Simulation summary

A Ga atom (bonded to 4 O; 2.83 Å from the defect) at an O vacancy (charge +2; the missing O was bonded to 1 In and 2 Ga; nearest metals In at 2.5 Å, Ga at 2.6 Å, Ga at 2.8 Å, Zn at 3.3 Å and Zn at 3.3 Å) in a-InGaZnO4 at a low density of 4.75 g/cm³ was studied in DFT (r2SCAN) (remark: such values missed their lab check; a learned potential made the glass), where its ⁷¹Ga quadrupolar coupling constant C_Q equals -24.4 MHz and its quadrupolar asymmetry parameter ηQ equals 0.87.